compound	symmetry	method	computed band gap [eV]
MgZnS2	P-4m2	DD-r2SCANH with spin-orbit coupling	4.6
scandium pyrogermanate	No. 2	hybrid DFT (HSE06)	5.7
CaHfAs2 (calcium hafnium arsenide)	No. 166	DFT (r2SCAN)	0.0
MgAu2F8 (magnesium gold fluoride)	No. 14	hybrid DFT (HSE06)	4.2
ordered Mg0.25Hg0.75S	No. 121	hybrid DFT (HSE06)	1.3
Ni2GaS3 (nickel gallium sulfide)	No. 62	DFT (r2SCAN)	0.0
SrUO3	Pnma	hybrid DFT (HSE06)	2.5
Sc17OsMo3O36 (scandium osmium molybdenum oxide)	No. 1	hybrid DFT (HSE06)	1.2